* vacancy-compensated Ca-substituted B1-Al0.67Sc0.33N (dopant cation fraction 12.5%, 4.17% of N sites empty), fully relaxed, single Al26Sc16Ca6N46 SQS: r2SCAN+rVV10 CN_eff(N) 5.0, average bond length lav of N 2.093 angstrom
* Mg/Sn co-doped rocksalt AlN with 12.5% Mg and 12.5% Sn on the cation sites, fully relaxed, single Al36Mg6Sn6N48 SQS: r2SCAN+rVV10 CN_eff(N) 5.8, average bond length lav of N 2.066 angstrom
* wurtzite GaN alloyed with Zn and Zr at 8.33% and 8.33% of the cation sites, respectively, fully relaxed, single Ga40Zn4Zr4N48 SQS: r2SCAN+rVV10 CN_eff(N) 3.9, average bond length lav of N 1.963 angstrom
* wurtzite AlN alloyed with In and La at 12.5% and 12.5% of the cation sites, respectively, fully relaxed, single Al36In6La6N48 SQS: r2SCAN+rVV10 CN_eff(N) 3.5, average bond length lav of N 1.936 angstrom
* layered hexagonal (held flat) AlN with Mg on 25% of the cation sites and Ta on 12.5% of the cation sites, clamped to the wurtzite phase's (0001) plane at +3% biaxial strain, one quasi-random Al30Mg12Ta6N48 cell: r2SCAN+rVV10 CN_eff(N) 4.2, average bond length lav of N 1.953 angstrom
* Mg/Si co-doped rocksalt AlN with 12.5% Mg and 12.5% Si on the cation sites, fully relaxed, single Al36Mg6Si6N48 SQS: r2SCAN+rVV10 CN_eff(N) 5.8, average bond length lav of N 2.013 angstrom
* ZB Al0.83Sc0.17N containing 4.17% yttrium (cation basis), fully relaxed, single Al38Sc8Y2N48 SQS: r2SCAN+rVV10 CN_eff(N) 3.8, average bond length lav of N 1.929 angstrom
* wurtzite GaN alloyed with Li and Si at 2.08% and 4.17% of the cation sites, respectively, fully relaxed, single Ga45Si2LiN48 SQS: r2SCAN+rVV10 CN_eff(N) 3.9, average bond length lav of N 1.932 angstrom